Simulation summary

monoclinic ordered Hg0.5Zn0.5S (Cm); DFT (r2SCAN); lattice parameter a 13.21 Å; length of lattice vector b 3.960 Å; lattice constant c 6.979 Å; density 6.086 g/cm^3; average distance from each atom to its closest neighbor 2.389 Å; lattice parameter β (conventional cell) 99.41 degrees
orthorhombic ordered Ca4NPTe0.5Se0.5 (Amm2); hybrid DFT (HSE06); lattice parameter a 6.593 Å; length of lattice vector b 6.582 Å; lattice constant c 15.15 Å; density 3.118 g/cm^3; average distance from each atom to its closest neighbor 2.552 Å
orthorhombic CsRbLi4BiSb (Pmm2), at 2 GPa; hybrid DFT (HSE06); lattice parameter a 4.718 Å; length of lattice vector b 7.265 Å; lattice constant c 6.655 Å; density 4.199 g/cm^3; average distance from each atom to its closest neighbor 2.931 Å; shortest Rb–neighbor distance in the first coordination shell 3.469 Å
Cu2Co2PtMn (P4/mmm); DFT (r2SCAN); lattice parameter a 2.639 Å; lattice constant c 10.87 Å; density 10.86 g/cm^3; average distance from each atom to its closest neighbor 2.572 Å; average bond length from Mn to its 12 closest atoms 2.618 Å